According to r2SCAN, OsPa3Cs2O12 (No. 166) has a net magnetic moment μ of 0.1 μB/atom.
At the r2SCAN level, ZnMn4Hf (No. 216) shows a net magnetic moment μ of 0.0 μB/atom.
At the r2SCAN level, Au2RhSc8 (No. 12) shows a net magnetic moment μ of 0.1 μB/atom.
At the r2SCAN+U level, Co2Sr3O4Cl2 (No. 139) shows a net magnetic moment μ of 0.0 μB/atom.
According to r2SCAN+U+rVV10, CoRbCsCl4 (No. 11) has a net magnetic moment μ of 0.0 μB/atom.
According to r2SCAN, BiPd6Fe (No. 225) has a net magnetic moment μ of 0.0 μB/atom.
At the r2SCAN level, Ag6SrBa12 (No. 204) shows a net magnetic moment μ of 0.0 μB/atom.
At the r2SCAN+rVV10 level, NpY3K4Se8 (No. 166) shows a net magnetic moment μ of 0.0 μB/atom.
According to r2SCAN+rVV10, Cs2NpSe2Br2 (I4/mmm) has a net magnetic moment μ of 0.0 μB/atom.
According to r2SCAN+rVV10, C13H7Cl2N2O2 (P-1) has a net magnetic moment μ of 0.0 μB/atom.
At the r2SCAN+U level, V4FeCoO12 (No. 1) shows a net magnetic moment μ of 0.4 μB/atom.
At the r2SCAN+rVV10 level, NiMnFeS3 (P21/m) shows a net magnetic moment μ of 0.0 μB/atom.
At the r2SCAN level, NpYBa2O6 (No. 12) shows a net magnetic moment μ of 0.0 μB/atom.
According to r2SCAN+rVV10, IrTl2Br2Cl4 (No. 12) has a net magnetic moment μ of 0.1 μB/atom.
At the r2SCAN level, Al5IrCr (No. 123) shows a net magnetic moment μ of 0.5 μB/atom.
According to r2SCAN+U+rVV10, ordered Cs1.5K0.5MnCl4 (No. 164) has a net magnetic moment μ of 0.0 μB/atom.